Simulation summary

Compound; Space group; Theory; θD from the mean sound velocity [K]
Sc₆O₅; C2/m; r²SCAN; 632.0
Cd4ZnSe5; R3m; PBEsol; 193.7
Sr₂Bi₂O₂S₃; C2/m; MACE-MPA-0 (machine-learned potential); 190.9
ZrPt4Hg2Au2; Imm2; MACE-MPA-0 (machine-learned potential); 179.6
Co₈Pt₃; C2/m; EAM (force field); 296.3
NbW₂; P2₁/m; PBEsol; 360.2
PdFePt₅; Cm; EAM (force field); 264.0
Ga₃AlP₃As; Pm; PBEsol; 413.7
Zr3Ti3CoS2; P-62m; HSE06; 500.8
HfTiAg2; Cmm2; r²SCAN; 293.0
Au₃Al₃Se₅S; Cm; r²SCAN; 223.4
InGa₂As₂Sb; Imm2; PBEsol; 266.3